formula; space group; functional; remark; result; expt.
rhombohedral BiFeO3; R3c; PBEsol+U; signs depend on the cell's orientation; "e15 coefficient 2.46 C m⁻²; e22 coefficient 1.25 C m⁻²; e31 coefficient 2.23 C m⁻²; e33 coefficient 2.83 C m⁻²"; BiFeO3 (rhombohedral, R3c): piezoelectric coefficient e31 -4.3 C/m² (effective thin-film coefficient e31,f, (100) epitaxial film about 300 nm thick on Nb-doped SrTiO3, grown at 600 °C, includes domain-wall contribution, substrate bending)
Ga3SiCN3; Pm; DFT-r2SCAN; signs depend on the cell's orientation; "e31 coefficient -0.05 C m⁻²; e32 coefficient -0.17 C m⁻²; e33 coefficient -0.07 C m⁻²; e35 coefficient -0.26 C m⁻²"; -
Mg3ZnTe4; P-43m; r²SCAN+rVV10 and r²SCAN; signs depend on the cell's orientation; e14 coefficient 0.10 C m⁻²; -
ZnInGaTe2Se2; P1; r²SCAN+rVV10 and r²SCAN; signs depend on the cell's orientation; "e21 coefficient -0.01 C m⁻²; e22 coefficient 0.01 C m⁻²; e23 coefficient 0.00 C m⁻²; e24 coefficient 0.05 C m⁻²; e25 coefficient 0.11 C m⁻²; e26 coefficient -0.01 C m⁻²"; -
BaAlH5; Pna2_1; DFT-r2SCAN; signs depend on the cell's orientation; "e15 coefficient -0.35 C m⁻²; e24 coefficient -0.04 C m⁻²; e31 coefficient 0.00 C m⁻²; e32 coefficient 0.36 C m⁻²; e33 coefficient -0.87 C m⁻²"; -
NaAlP2S6; Fdd2; DFT-r2SCAN; signs depend on the cell's orientation; "e15 coefficient -0.06 C m⁻²; e24 coefficient 0.07 C m⁻²; e31 coefficient -0.07 C m⁻²; e32 coefficient 0.06 C m⁻²; e33 coefficient 0.10 C m⁻²"; -
Cu2SiS3; Imm2; DFT-r2SCAN; signs depend on the cell's orientation; "e15 coefficient 0.20 C m⁻²; e24 coefficient 0.09 C m⁻²; e31 coefficient 0.27 C m⁻²; e32 coefficient 0.12 C m⁻²; e33 coefficient 0.05 C m⁻²"; -
SrTeSe2; Pm; r²SCAN+rVV10 and r²SCAN; signs depend on the cell's orientation; "e11 coefficient 0.07 C m⁻²; e12 coefficient -0.03 C m⁻²; e13 coefficient -0.02 C m⁻²; e15 coefficient -0.12 C m⁻²; e24 coefficient 0.70 C m⁻²; e26 coefficient 0.25 C m⁻²"; -
YBi3Cr4O12; Pm; r²SCAN+U and HSE06; signs depend on the cell's orientation; "e31 coefficient -0.14 C m⁻²; e32 coefficient -0.27 C m⁻²; e33 coefficient -0.12 C m⁻²; e35 coefficient 0.10 C m⁻²"; -
gamma-SeO2; Pmc21; r²SCAN+rVV10 and r²SCAN; signs depend on the cell's orientation; "e15 coefficient 0.89 C m⁻²; e24 coefficient 0.34 C m⁻²; e31 coefficient 0.55 C m⁻²; e32 coefficient 0.14 C m⁻²; e33 coefficient 0.77 C m⁻²"; -
Sr2B5O9(OH)·H2O; P1; DFT-r2SCAN; signs depend on the cell's orientation; "e11 coefficient 0.36 C m⁻²; e12 coefficient 0.00 C m⁻²; e13 coefficient 0.10 C m⁻²; e14 coefficient 0.10 C m⁻²; e15 coefficient 0.09 C m⁻²; e16 coefficient -0.21 C m⁻²"; -
CsAlSiO4; Pna21; DFT-r2SCAN; signs depend on the cell's orientation; "e15 coefficient -0.14 C m⁻²; e24 coefficient -0.08 C m⁻²; e31 coefficient 0.03 C m⁻²; e32 coefficient -0.36 C m⁻²; e33 coefficient -0.07 C m⁻²"; -
half-Heusler LiGaSi; -; DFT-r2SCAN; signs depend on the cell's orientation; e14 coefficient 0.13 C m⁻²; -
KFe(HPO3)2; P6_3mc; r²SCAN+U and HSE06; signs depend on the cell's orientation; "e15 coefficient 0.23 C m⁻²; e31 coefficient 0.06 C m⁻²; e33 coefficient 0.37 C m⁻²"; -
kaolinite (Al2Si2O5(OH)4); -; r²SCAN+rVV10 and r²SCAN; signs depend on the cell's orientation; "e31 coefficient -0.18 C m⁻²; e32 coefficient -0.27 C m⁻²; e33 coefficient -0.73 C m⁻²; e34 coefficient -0.21 C m⁻²; e35 coefficient 0.06 C m⁻²; e36 coefficient 0.07 C m⁻²"; -
Zn3CoAl8O16; P-4m2; r²SCAN+U and HSE06; signs depend on the cell's orientation; "e15 coefficient -0.01 C m⁻²; e31 coefficient -0.01 C m⁻²"; -
KSe3; C2; r²SCAN+rVV10 and r²SCAN; signs depend on the cell's orientation; "e34 coefficient 0.12 C m⁻²; e36 coefficient 0.07 C m⁻²"; -
Zr2Pd2GaBi; I-42d; DFT-r2SCAN; signs depend on the cell's orientation; "e14 coefficient -0.19 C m⁻²; e36 coefficient -0.11 C m⁻²"; -
BaTa2F12; P1; DFT-r2SCAN; signs depend on the cell's orientation; "e21 coefficient 0.03 C m⁻²; e22 coefficient 0.07 C m⁻²; e23 coefficient -0.17 C m⁻²; e24 coefficient -0.03 C m⁻²; e25 coefficient -0.10 C m⁻²; e26 coefficient -0.06 C m⁻²"; -
MgCd4Te5; I-4m2; r²SCAN+rVV10 and r²SCAN; signs depend on the cell's orientation; "e15 coefficient -0.10 C m⁻²; e31 coefficient -0.11 C m⁻²"; -
Ca4GdO(BO3)3; Cm; r²SCAN and HSE06; signs depend on the cell's orientation; "e31 coefficient 0.40 C m⁻²; e32 coefficient 0.52 C m⁻²; e33 coefficient -0.14 C m⁻²; e35 coefficient -0.04 C m⁻²"; -
BaLaNiNbO6; P1; r²SCAN+U and HSE06; signs depend on the cell's orientation; "e31 coefficient -0.03 C m⁻²; e32 coefficient -0.13 C m⁻²; e33 coefficient 0.17 C m⁻²; e34 coefficient 0.15 C m⁻²; e35 coefficient -0.21 C m⁻²; e36 coefficient 0.09 C m⁻²"; -
CuGaSnSe4; I-4; r²SCAN+rVV10 and r²SCAN; signs depend on the cell's orientation; "e14 coefficient -0.13 C m⁻²; e15 coefficient 0.11 C m⁻²; e31 coefficient 0.05 C m⁻²; e36 coefficient -0.13 C m⁻²"; -
FeTa3(PO4)6; R3; r²SCAN+U and HSE06; signs depend on the cell's orientation; "e11 coefficient 0.00 C m⁻²; e14 coefficient 0.05 C m⁻²; e15 coefficient 0.04 C m⁻²; e22 coefficient 0.05 C m⁻²; e31 coefficient 0.06 C m⁻²; e33 coefficient -0.04 C m⁻²"; -
PN2H; P2_12_12_1; DFT-r2SCAN; signs depend on the cell's orientation; "e14 coefficient 0.42 C m⁻²; e25 coefficient 0.06 C m⁻²; e36 coefficient -0.05 C m⁻²"; -
CuAlSeS; I2_12_12_1; DFT-r2SCAN; signs depend on the cell's orientation; "e14 coefficient -0.08 C m⁻²; e25 coefficient -0.09 C m⁻²; e36 coefficient -0.08 C m⁻²"; -
CH3LaO7S; P4_3; r²SCAN+rVV10 and r²SCAN; signs depend on the cell's orientation; "e14 coefficient 0.21 C m⁻²; e15 coefficient 0.20 C m⁻²; e31 coefficient 0.11 C m⁻²; e33 coefficient 0.42 C m⁻²"; -
TaSb3O8; Pc; DFT-r2SCAN; signs depend on the cell's orientation; "e31 coefficient 1.95 C m⁻²; e32 coefficient 0.82 C m⁻²; e33 coefficient 0.33 C m⁻²; e35 coefficient 0.03 C m⁻²"; -
Ba3Sb2P; P-62m; r²SCAN+rVV10 and r²SCAN; signs depend on the cell's orientation; e11 coefficient 0.02 C m⁻²; -
GaPO3Se; P1; DFT-r2SCAN; signs depend on the cell's orientation; "e31 coefficient 0.10 C m⁻²; e32 coefficient 0.01 C m⁻²; e33 coefficient -0.36 C m⁻²; e34 coefficient -0.05 C m⁻²; e35 coefficient 0.11 C m⁻²; e36 coefficient -0.10 C m⁻²"; -
HIO3; P212121; r²SCAN+rVV10 and r²SCAN; signs depend on the cell's orientation; "e14 coefficient -0.56 C m⁻²; e25 coefficient -0.52 C m⁻²; e36 coefficient -0.65 C m⁻²"; -
Nb2Si2O8(SO4); Cc; DFT-r2SCAN; signs depend on the cell's orientation; "e31 coefficient -0.06 C m⁻²; e32 coefficient -0.10 C m⁻²; e33 coefficient -0.07 C m⁻²; e35 coefficient 0.08 C m⁻²"; -